DFT results

Li2Be8C3N2 (R-3m, no. 166) was studied in HSE, where its computed least direct gap equals 4.23 eV. BaAgCuSiSe4 (I-4, no. 82) was studied in HSEsol, where its computed least direct gap equals 1.91 eV, its computed band gap with spin-orbit coupling equals 1.50 eV, its density equals 5.57 g/cm³ and its energy above competing phases equals 17 meV/atom. WBS4 (P1) was studied in HSE06+D3, where its computed least direct gap equals 2.50 eV, its computed band gap with spin-orbit coupling equals 2.21 eV, its density equals 4.90 g/cm³ and its energy above competing phases equals 24 meV/atom. Cd3BeO4 (P-43n, no. 218) was studied in HSE, where its computed least direct gap equals 1.43 eV. Within HSE, TeO3 (R-3c) is found to have a computed least direct gap of 3.05 eV. GaTi2VO8 (Cmce, no. 64) was studied in HSE, where its computed least direct gap equals 2.47 eV and its computed band gap with spin-orbit coupling equals 2.43 eV. Within HSE06+D3, TlYSe2 (P-3m1) is found to have a computed least direct gap of 2.51 eV, a computed band gap with spin-orbit coupling of 0.61 eV, a density of 6.70 g/cm³ and an energy above competing phases of 38 meV/atom. When TlYSe2 (monoclinic) is measured, the density is 6.34 g/cm³ (X-ray). Within HSE, AgPbZn2(AsO4)3 (C2/c, no. 15) is found to have a computed least direct gap of 1.25 eV and a computed band gap with spin-orbit coupling of 1.15 eV. K15Sc7Ir8O30 (Cm, no. 8) was studied in HSE, where its computed least direct gap equals 3.60 eV, its computed band gap with spin-orbit coupling equals 3.58 eV, its density equals 6.05 g/cm³ and its energy above competing phases equals 38 meV/atom. Within HSE, Li2InGaSi2Te2Se6 (P1, no. 1) is found to have a computed least direct gap of 2.69 eV and a computed band gap with spin-orbit coupling of 2.55 eV. Sb2AsS2 (C2/m, no. 12) was studied in HSE06+D3, where its computed least direct gap equals 0.58 eV, its computed band gap with spin-orbit coupling equals 0.35 eV, its density equals 5.65 g/cm³ and its energy above competing phases equals -11 meV/atom. Experimentally, it has a density of 5.21 g/cm³ (paakkonenite). Pb2Gd2O7 (Fd-3m, no. 227) was studied in HSE, where its computed least direct gap equals 2.26 eV. Ba2TiO4 (I4/mmm, no. 139) was studied in HSE, where its computed least direct gap equals 3.47 eV and its computed band gap with spin-orbit coupling equals 3.28 eV. Within HSE, SnSiO4 (I41/amd) is found to have a computed least direct gap of 4.33 eV, a computed band gap with spin-orbit coupling of 4.33 eV, a density of 5.54 g/cm³ and an energy above competing phases of 176 meV/atom. YCuTe2 (P-3m1, no. 164) was studied in HSE, where its computed least direct gap equals 1.91 eV. CaLaAlSiN4 (P21) was studied in HSE, where its computed least direct gap equals 3.30 eV, its computed band gap with spin-orbit coupling equals 3.16 eV, its density equals 4.55 g/cm³ and its energy above competing phases equals 20 meV/atom.